At the optPBE-vdW level, cobalt incorporated on the iron sublattice (Co_Fe) in iron trigallide (FeGa3) (P42/mnm) (1 in 8) (remark: doubtful: the moment doesn't fit the electron count, so bands are partly filled on this k-mesh) shows a net spin magnetisation per cell of 0.851 μ_B and a highest spin moment of any atom of 0.345 μ_B. According to HSE06, Mn substituting for W (next to 6 Mo and 2 W) in W5Mo7 (C2/m) (1 in 15) (remark: doubtful) has a net spin magnetisation per cell of 3.361 μ_B. At the N12 level, N substituting for O (next to 6 Sr) in Sr3CaO4 (Pm-3m) (1 in 16) shows a net spin magnetisation per cell of 1 μ_B and a highest spin moment of any atom of 0.605 μ_B. According to r2SCAN, hafnium incorporated on the zinc sublattice (Hf_Zn) in zinc-blende ZnTe (12.5% Hf) has a net spin magnetisation per cell of 1.969 μ_B and a highest spin moment of any atom of 0.976 μ_B.